Calculations on Pu$_2$Hg$_3$Bi$_3$ [Pmmm, #47] with DFT-r2SCAN yield a bulk modulus B$_0$ of 51 GPa.